DFT results

Within PBEsol, rhombohedral ordered Cd0.8Zn0.2S0.8Se0.2 (No. 160) (ε_biax = +3.6% in the (0001) plane) is found to have a calculated direct gap Eg,dir of 0.811 eV.

cubic Be3Te4Zn (No. 215) was studied in HSE06, where its calculated direct gap Eg,dir equals 2.645 eV.

Within LDA, TaS2IBr (P-1) is found to have a calculated direct gap Eg,dir of 1.335 eV.

tetragonal AgO2Rb5Te (No. 123) was studied in HSE06, where its calculated direct gap Eg,dir equals 2.415 eV.

orthorhombic CdTe6Zn5 (No. 25) was studied in M08-HX, where its calculated direct gap Eg,dir equals 4.681 eV.

monoclinic CuKMgSe2 (No. 13) (4 GPa) was studied in HSE06, where its calculated direct gap Eg,dir equals 2.990 eV.

Cu2GaBTe4 (I-4) (+1% uniaxial strain along [100], other dimensions held) was studied in rev-vdW-DF2, where its calculated direct gap Eg,dir equals 0.456 eV.

Within PBE0, hexagonal IrNaTe2 (No. 194) is found to have a calculated direct gap Eg,dir of 1.963 eV.